BeCd₄S₆Zn in Cm, no. 8 by DFT (PBEsol) => mean atomic volume 21.6 Å³ per atom
K₂PtSe₂ in Immm, no. 71, with the lattice vectors of K₂PtS₂ by HSE06 hybrid DFT => calculated VBM–CBM gap 2.10 eV
BrCaCl₃InTl in Cm, no. 8 by r2SCAN meta-GGA (remark: doubtful) => orientationally averaged effective hole mass (harmonic average) 2.904 m0
MoNi2Al in P4/mmm, +4.5% shear strain between [110] and [001] by HSE06 hybrid DFT => calculated VBM–CBM gap 0.00 eV
ordered AlSi₀.₂₅Ge₀.₇₅P in Cm, no. 8, (001)-plane biaxial strain: -1% by DFT (PBEsol) => strain energy per atom 2.305 meV per atom, average in-plane stress (σ_xx + σ_yy)/2 (tensile > 0) -1.770 GPa
Nb₅Ru in P4/mmm, no. 123, +1.6% strain along [100], no Poisson relaxation by mBEEF => D(E) averaged from about 0.2 eV below to about 0.2 eV above E_F 0.763 states/eV per atom, strain energy per atom 3.380 meV per atom, σ (uniaxial, tension positive) 4.622 GPa
rhodium aluminide (RhAl) in P4/mmm, no. 123 by r2SCAN meta-GGA => S-wave velocity of the polycrystalline material 3.603 km s⁻¹, Θ_D (elastic) 506.2 K
SiGe2S6 in Fdd2 by HSE06 hybrid DFT => calculated VBM–CBM gap 3.51 eV